Relaxed structures from a DFT study of P on C's site at the C core of the 30° Shockley partial in SiC (F-43m)

They can include metastable forms and reference structures, such as a clean host or a free molecule. Learned potentials proposed many of the starting structures, and made any amorphous part.

The defect in the dipole's cell (C287PSi288, charge +1), relaxed in r2SCAN:
576
Lattice="16.4965 -15.1155 0.7512 15.6266 15.1155 -0.6638 0 0 12.3218" pbc="T T T"
C 9.607 7.233 -0.274
Si 20.342 5.342 -0.166
C 20.321 7.222 -0.172
Si 22.092 7.849 -0.226
Si 11.406 7.857 -0.189
C 11.422 9.749 -0.168
C 16.857 2.197 -0.055
Si 13.284 2.83 -0.092
Si 18.621 2.83 -0.08
C 13.226 4.714 -0.143
C 18.573 4.713 -0.124
Si 15.008 5.339 -0.122
C 14.987 7.225 -0.132
Si 16.767 7.849 -0.128
C 16.769 9.736 -0.103
Si 13.218 10.371 -0.107
Si 18.543 10.356 -0.121
C 18.566 12.246 -0.07
Si 16.942 0.312 0.031
C 13.265 12.262 -0.036
Si 15.06 12.898 -0.015
C 9.986 -0.357 0.128
Si 11.694 0.304 0.051
Si 10.002 -2.262 0.228
Si 20.634 -2.187 0.178
C 22.519 -5.33 0.317
C 24.321 -2.76 0.333
Si 8.259 -4.844 0.377
Si 24.314 -4.679 0.387
C 8.279 -3.014 0.376
C 6.462 -5.398 0.454
Si 4.698 -2.242 0.552
Si 26.147 -2.174 0.653
C 4.701 -0.331 0.696
C 31.675 -0.321 0.848
Si 3.006 0.323 0.768
Si 29.92 0.318 0.899
C 3.224 2.214 0.919
C 26.302 -0.286 0.955
Si 5.036 2.85 0.985
Si 26.523 2.891 1.137
C 5.091 4.73 1.061
C 26.546 4.763 1.17
Si 6.901 5.327 1.189
Si 8.707 7.877 1.24
C 8.785 2.144 1.318
C 24.751 2.347 1.257
C 10.525 4.704 1.326
Si 22.996 5.383 1.287
C 22.985 7.252 1.296
C 7.375 -0.497 1.449
Si 10.573 2.817 1.383
Si 21.273 2.844 1.401
C 15.906 4.711 1.426
C 21.236 4.727 1.365
Si 12.317 5.337 1.38
Si 17.68 5.339 1.416
C 12.304 7.226 1.364
C 17.658 7.223 1.407
Si 19.432 7.846 1.38
Si 14.093 7.852 1.405
C 14.104 9.741 1.433
C 19.429 9.73 1.4
Si 15.888 10.368 1.449
C 23.087 -0.31 1.49
C 14.185 2.196 1.472
C 19.517 2.205 1.465
Si 15.958 2.827 1.473
C 15.929 12.258 1.511
Si 17.71 12.892 1.502
C 12.538 -0.325 1.624
C 17.848 -0.317 1.583
Si 9.039 0.286 1.624
Si 14.293 0.311 1.584
Si 19.603 0.32 1.55
Si 24.726 0.528 1.592
C 14.398 -12.903 1.694
Si 16.178 -12.27 1.674
C 16.229 -10.38 1.732
Si 18.013 -9.75 1.744
Si 16.222 -4.719 1.738
C 16.175 -2.833 1.687
Si 12.618 -2.212 1.707
Si 17.945 -2.202 1.683
Si 12.69 -9.739 1.78
C 12.692 -7.858 1.797
C 18.031 -7.861 1.765
Si 14.466 -7.232 1.765
Si 19.817 -7.233 1.8
C 14.448 -5.347 1.752
C 19.81 -5.343 1.78
Si 10.893 -4.742 1.817
Si 21.597 -4.709 1.828
C 10.859 -2.854 1.781
C 21.557 -2.822 1.763
Si 23.334 -2.158 1.785
C 23.414 -7.882 1.917
Si 9.139 -7.26 1.9
C 9.131 -5.392 1.916
Si 7.36 -2.337 1.881
C 25.219 -5.329 1.964
Si 5.573 -4.772 2.012
C 5.587 -2.891 2.042
Si 27.024 -4.725 2.112
C 27.064 -2.834 2.188
Si 5.762 0.293 2.168
Si 28.88 -2.216 2.264
C 2.167 -0.327 2.294
Si 0.423 0.317 2.335
C 29.026 -0.323 2.417
Si 27.293 0.322 2.505
C 5.977 2.165 2.506
C 27.377 2.223 2.647
Si 25.663 5.379 2.733
Si 7.812 2.753 2.781
Si 23.891 2.945 2.826
C 7.81 4.667 2.764
C 23.878 4.798 2.816
Si 9.606 5.324 2.84
C 9.607 7.229 2.807
C 22.164 2.224 2.941
C 13.221 4.708 2.938
Si 20.344 5.347 2.913
C 14.987 7.224 2.948
C 20.324 7.229 2.908
Si 11.403 7.856 2.891
Si 22.095 7.862 2.853
C 11.419 9.751 2.913
Si 22.225 0.332 3.041
C 11.487 2.183 2.965
C 16.859 2.198 3.024
Si 13.273 2.822 2.99
Si 18.622 2.832 2.999
C 18.576 4.716 2.955
Si 15.005 5.337 2.959
Si 16.769 7.851 2.953
C 16.776 9.74 2.977
Si 13.214 10.371 2.975
Si 18.555 10.365 2.96
C 13.256 12.263 3.048
C 18.596 12.258 3.011
C 15.198 -0.32 3.128
C 20.487 -0.31 3.118
Si 11.609 0.303 3.143
Si 16.952 0.313 3.109
Si 15.051 12.897 3.067
C 17.051 -12.903 3.205
Si 18.843 -12.268 3.219
C 13.515 -2.841 3.245
C 18.855 -2.831 3.248
Si 15.278 -2.206 3.216
C 9.822 -0.347 3.233
Si 13.525 -12.266 3.254
C 13.566 -10.377 3.304
C 18.901 -10.379 3.285
Si 20.695 -9.751 3.342
Si 15.344 -9.748 3.282
C 15.355 -7.861 3.302
Si 11.805 -7.24 3.35
Si 17.135 -7.232 3.301
C 11.789 -5.36 3.341
C 17.121 -5.345 3.287
Si 13.557 -4.725 3.294
Si 18.902 -4.717 3.303
Si 9.956 -2.227 3.32
Si 20.63 -2.193 3.264
C 10.035 -7.872 3.412
C 20.718 -7.859 3.355
Si 22.514 -7.234 3.43
C 22.521 -5.328 3.397
C 24.33 -2.75 3.41
C 6.457 -5.376 3.535
Si 8.224 -4.752 3.461
Si 24.317 -4.676 3.466
C 8.193 -2.836 3.466
Si 4.757 -2.243 3.633
Si 26.177 -2.186 3.731
C 4.923 -0.347 3.736
Si 3.125 0.308 3.821
C 31.644 -0.323 3.936
C 26.417 -0.319 4.047
Si 29.897 0.318 3.991
Si 24.772 0.526 3.957
C 3.253 2.202 3.992
Si 5.062 2.82 4.053
C 5.1 4.714 4.131
Si 26.537 2.898 4.222
C 24.781 2.34 4.343
C 26.552 4.766 4.251
Si 6.903 5.324 4.265
Si 8.707 7.876 4.319
C 8.749 2.125 4.412
C 10.517 4.693 4.409
C 21.235 4.729 4.445
Si 22.994 5.387 4.374
C 12.302 7.222 4.444
C 22.984 7.255 4.376
C 14.187 2.195 4.549
C 19.514 2.206 4.545
Si 10.555 2.798 4.468
Si 21.27 2.846 4.484
C 15.906 4.711 4.506
Si 12.312 5.331 4.461
Si 17.68 5.339 4.496
C 17.658 7.223 4.488
Si 14.092 7.85 4.485
Si 19.432 7.847 4.461
C 14.105 9.74 4.511
C 19.428 9.728 4.484
Si 15.89 10.368 4.527
C 23.196 -0.274 4.596
Si 14.296 0.31 4.646
Si 19.593 0.321 4.64
Si 15.958 2.826 4.551
C 15.931 12.259 4.585
Si 17.715 12.895 4.572
C 12.546 -0.329 4.67
C 17.842 -0.317 4.667
C 14.39 -12.902 4.776
Si 16.173 -12.268 4.756
C 16.226 -10.379 4.813
Si 18.011 -9.747 4.825
C 18.03 -7.858 4.846
Si 14.467 -7.231 4.847
C 14.449 -5.347 4.835
Si 16.222 -4.719 4.82
C 10.864 -2.862 4.838
C 16.175 -2.834 4.77
C 21.573 -2.808 4.843
Si 12.619 -2.215 4.774
Si 17.943 -2.201 4.766
Si 8.934 0.263 4.825
Si 12.694 -9.737 4.861
C 12.694 -7.856 4.88
Si 19.818 -7.229 4.881
C 19.814 -5.338 4.861
Si 10.895 -4.744 4.884
Si 21.603 -4.702 4.908
Si 23.363 -2.14 4.872
C 23.414 -7.884 4.996
Si 9.139 -7.259 4.959
C 9.132 -5.392 4.958
C 25.217 -5.33 5.044
Si 5.572 -4.772 5.103
Si 7.337 -2.302 5.106
Si 27.022 -4.727 5.197
C 5.576 -2.901 5.153
C 27.058 -2.835 5.282
C 2.19 -0.323 5.33
Si 28.872 -2.211 5.352
Si 0.437 0.317 5.388
Si 5.715 0.294 5.378
C 28.998 -0.316 5.52
Si 27.244 0.335 5.605
C 5.953 2.18 5.604
C 7.339 -0.49 5.681
C 27.375 2.228 5.733
C 7.806 4.675 5.845
Si 25.658 5.38 5.811
Si 7.795 2.765 5.865
Si 23.896 2.903 5.894
C 23.882 4.776 5.89
Si 9.605 5.326 5.92
C 9.607 7.23 5.887
Si 22.093 7.855 5.933
C 11.503 2.185 6.041
C 22.161 2.225 6.016
C 13.225 4.711 6.017
C 18.574 4.714 6.036
Si 15.007 5.338 6.038
Si 20.342 5.345 5.994
C 14.987 7.224 6.028
C 20.323 7.225 5.989
Si 16.767 7.85 6.033
Si 11.404 7.855 5.971
C 11.422 9.748 5.992
Si 18.546 10.36 6.039
Si 22.259 0.343 6.103
C 16.858 2.198 6.104
Si 13.279 2.827 6.067
Si 18.621 2.831 6.08
C 16.77 9.737 6.058
Si 13.217 10.37 6.054
C 18.566 12.247 6.092
C 13.264 12.261 6.124
Si 15.059 12.897 6.144
C 15.185 -0.319 6.209
C 20.504 -0.303 6.182
Si 11.677 0.301 6.198
Si 16.945 0.312 6.19
C 17.057 -12.903 6.278
Si 13.523 -12.266 6.338
Si 18.851 -12.271 6.29
C 13.508 -2.838 6.325
C 18.858 -2.828 6.327
Si 15.273 -2.205 6.296
Si 20.634 -2.187 6.339
C 9.981 -0.364 6.271
C 13.566 -10.377 6.386
C 18.903 -10.381 6.359
Si 20.698 -9.76 6.415
Si 15.344 -9.748 6.363
C 15.355 -7.86 6.383
C 20.719 -7.865 6.433
Si 11.801 -7.237 6.43
Si 17.135 -7.231 6.382
C 11.783 -5.355 6.421
C 17.122 -5.345 6.368
Si 13.553 -4.723 6.374
Si 18.903 -4.714 6.383
Si 9.994 -2.256 6.387
C 10.028 -7.862 6.488
Si 22.514 -7.237 6.508
C 22.518 -5.331 6.477
Si 8.256 -4.824 6.524
Si 24.314 -4.679 6.547
C 8.277 -3 6.52
C 24.32 -2.76 6.494
C 6.465 -5.392 6.615
Si 4.701 -2.234 6.711
Si 26.147 -2.174 6.814
C 4.73 -0.335 6.827
Si 3.038 0.321 6.907
C 31.67 -0.322 7.005
C 26.301 -0.286 7.117
Si 29.918 0.318 7.058
C 3.233 2.212 7.077
Si 5.053 2.828 7.133
C 5.095 4.719 7.217
Si 26.522 2.891 7.298
C 26.546 4.762 7.33
Si 6.901 5.328 7.345
C 7.371 -0.503 7.436
C 24.751 2.346 7.418
Si 22.996 5.382 7.447
Si 8.707 7.877 7.399
C 8.789 2.148 7.471
Si 10.573 2.816 7.539
C 10.527 4.705 7.487
C 21.237 4.727 7.525
Si 12.318 5.338 7.54
C 12.305 7.227 7.525
C 22.985 7.25 7.454
Si 19.433 7.847 7.54
C 14.188 2.197 7.63
C 19.517 2.205 7.625
Si 15.959 2.827 7.632
Si 21.273 2.844 7.561
C 15.906 4.712 7.586
Si 17.68 5.339 7.576
C 17.658 7.223 7.568
Si 14.093 7.852 7.565
C 14.104 9.742 7.593
C 19.43 9.73 7.561
Si 15.888 10.368 7.608
C 17.848 -0.317 7.744
C 23.087 -0.31 7.651
Si 9.007 0.276 7.714
Si 14.296 0.312 7.738
Si 19.604 0.32 7.711
C 15.927 12.258 7.671
Si 17.707 12.892 7.656
Si 16.177 -12.269 7.833
C 16.176 -2.833 7.849
Si 17.946 -2.201 7.844
C 12.544 -0.326 7.769
Si 24.726 0.528 7.753
C 14.397 -12.902 7.855
C 16.228 -10.38 7.892
Si 12.69 -9.739 7.941
Si 18.012 -9.75 7.903
C 18.03 -7.861 7.925
Si 14.466 -7.232 7.927
C 14.448 -5.347 7.914
C 19.81 -5.342 7.94
Si 16.222 -4.718 7.899
C 10.864 -2.857 7.936
C 21.557 -2.821 7.924
Si 12.621 -2.213 7.863
Si 23.334 -2.158 7.945
C 12.692 -7.858 7.958
Si 19.816 -7.231 7.959
Si 10.896 -4.743 7.973
Si 21.597 -4.709 7.989
Si 7.358 -2.313 7.992
C 23.414 -7.881 8.077
Si 9.141 -7.264 8.052
C 9.135 -5.398 8.058
C 25.219 -5.329 8.124
Si 5.574 -4.769 8.169
C 5.588 -2.891 8.202
Si 27.024 -4.725 8.272
C 27.064 -2.833 8.349
Si 5.788 0.282 8.278
Si 28.879 -2.216 8.424
C 2.164 -0.327 8.429
Si 0.421 0.317 8.484
C 29.025 -0.322 8.578
Si 27.293 0.323 8.666
C 5.989 2.161 8.67
C 27.376 2.223 8.808
Si 7.821 2.764 8.925
C 7.814 4.674 8.922
Si 25.662 5.38 8.893
Si 23.891 2.945 8.986
C 23.877 4.798 8.976
Si 9.611 5.332 8.997
C 9.608 7.234 8.967
Si 22.095 7.855 9.011
C 11.497 2.191 9.122
C 22.164 2.224 9.102
Si 13.281 2.826 9.148
C 13.225 4.712 9.098
C 18.575 4.715 9.116
Si 15.008 5.338 9.119
Si 20.344 5.345 9.073
C 14.988 7.225 9.109
C 20.323 7.226 9.068
Si 11.405 7.859 9.051
Si 16.768 7.85 9.113
C 16.774 9.739 9.137
C 11.42 9.753 9.074
Si 13.214 10.373 9.135
Si 18.551 10.361 9.117
Si 22.224 0.331 9.202
C 16.859 2.198 9.184
Si 18.622 2.831 9.16
C 13.256 12.264 9.208
C 18.59 12.256 9.169
Si 15.051 12.897 9.226
C 9.844 -0.345 9.337
C 15.197 -0.32 9.288
C 20.487 -0.309 9.279
Si 11.631 0.309 9.275
Si 16.951 0.313 9.27
C 17.052 -12.902 9.363
Si 13.525 -12.266 9.414
Si 18.844 -12.267 9.37
C 18.901 -10.378 9.443
Si 15.344 -9.748 9.442
C 17.121 -5.345 9.448
C 13.515 -2.84 9.405
C 18.855 -2.83 9.409
Si 15.278 -2.205 9.376
Si 20.63 -2.193 9.425
C 13.566 -10.376 9.465
Si 20.694 -9.747 9.492
C 15.354 -7.86 9.463
C 20.718 -7.856 9.512
Si 11.805 -7.24 9.51
Si 17.134 -7.232 9.462
C 11.788 -5.359 9.501
Si 13.557 -4.725 9.454
Si 18.902 -4.716 9.464
Si 9.965 -2.232 9.467
C 10.034 -7.871 9.57
Si 22.515 -7.233 9.589
C 22.521 -5.326 9.557
Si 8.233 -4.781 9.593
Si 24.317 -4.675 9.626
C 8.207 -2.866 9.577
C 24.33 -2.749 9.571
C 6.458 -5.384 9.692
Si 4.747 -2.25 9.78
Si 26.177 -2.185 9.892
C 4.886 -0.346 9.858
Si 3.092 0.308 9.95
C 31.647 -0.322 10.093
Si 29.898 0.318 10.15
Si 24.773 0.526 10.118
C 3.249 2.204 10.148
C 26.418 -0.319 10.209
Si 5.054 2.851 10.189
C 5.097 4.732 10.283
Si 26.536 2.899 10.384
C 26.551 4.768 10.412
Si 6.904 5.33 10.421
C 24.781 2.341 10.504
Si 22.993 5.385 10.535
C 22.983 7.253 10.537
Si 8.708 7.879 10.48
C 8.788 2.182 10.558
Si 10.587 2.838 10.624
Si 21.269 2.845 10.645
C 10.53 4.716 10.569
C 21.234 4.728 10.606
Si 12.323 5.344 10.621
C 12.306 7.23 10.605
C 17.655 7.219 10.649
Si 19.427 7.837 10.621
Si 14.095 7.854 10.646
C 19.417 9.716 10.644
C 14.188 2.196 10.71
C 19.513 2.205 10.706
Si 15.959 2.826 10.712
C 15.906 4.71 10.667
Si 17.679 5.336 10.657
C 14.106 9.743 10.672
Si 15.89 10.369 10.688
C 15.93 12.26 10.746
Si 17.712 12.895 10.731
C 12.54 -0.326 10.828
C 17.84 -0.317 10.828
C 23.197 -0.273 10.757
Si 14.296 0.311 10.806
Si 19.592 0.32 10.801
C 14.39 -12.902 10.936
Si 16.173 -12.268 10.915
C 16.173 -2.833 10.932
Si 12.62 -2.213 10.934
Si 17.943 -2.202 10.927
Si 9.127 0.367 10.893
C 16.227 -10.379 10.973
Si 12.693 -9.736 11.023
Si 18.011 -9.747 10.984
C 12.693 -7.855 11.041
C 18.031 -7.858 11.006
Si 14.466 -7.231 11.009
Si 19.818 -7.229 11.04
C 14.447 -5.346 10.996
C 19.814 -5.338 11.021
Si 10.894 -4.746 11.043
Si 16.221 -4.718 10.981
C 10.861 -2.859 10.996
C 21.574 -2.808 11.004
Si 23.363 -2.14 11.033
Si 9.139 -7.262 11.12
C 9.129 -5.392 11.116
Si 21.604 -4.701 11.069
C 23.416 -7.881 11.156
C 25.218 -5.328 11.205
Si 7.345 -2.505 11.198
Si 5.556 -4.803 11.259
C 5.556 -2.933 11.301
Si 27.023 -4.725 11.358
C 27.059 -2.834 11.443
Si 28.873 -2.21 11.513
C 2.189 -0.321 11.488
Si 0.434 0.317 11.548
Si 5.467 0.408 11.502
C 29.002 -0.316 11.681
Si 27.246 0.335 11.766
C 5.917 2.231 11.758
P 7.341 -0.444 11.904
C 27.376 2.228 11.894
Si 7.802 2.771 12.024
C 7.805 4.676 12.006
Si 25.657 5.382 11.973
Si 23.896 2.904 12.055
C 23.881 4.776 12.052
Si 9.608 5.332 12.082
C 11.506 2.19 12.203
C 22.161 2.225 12.177
C 20.504 -0.304 12.343
Si 22.258 0.343 12.264
C 17.056 -12.903 12.438
C 15.18 -0.319 12.372
Si 13.524 -12.267 12.499
Si 18.847 -12.269 12.451
C 13.567 -10.377 12.547
C 18.904 -10.38 12.519
Si 15.344 -9.748 12.524
C 15.356 -7.861 12.544
Si 17.135 -7.232 12.543
C 17.122 -5.345 12.528
Si 13.551 -4.722 12.535
Si 18.903 -4.715 12.544
C 13.504 -2.836 12.487
C 18.858 -2.829 12.488
Si 15.271 -2.204 12.458
Si 20.697 -9.754 12.575
C 20.719 -7.861 12.594
Si 11.8 -7.236 12.592
C 11.779 -5.353 12.584
C 10.025 -7.858 12.653
Si 22.514 -7.236 12.67
